Simulation summary

The reaction GeH2(g) → GeH2* (addition to dangling bonds; the Ge atom bridges the two sites) at two bonded surface atoms (bare Ge and bare Ge) on Ge(110) surface with its remaining dangling bonds terminated by H (1.36 nm² supercell) was studied in r²SCAN+rVV10 (remark: this method missed its lab check on barriers; no saddle was found), where its barrier height with respect to the start of the path equals 0.00 eV.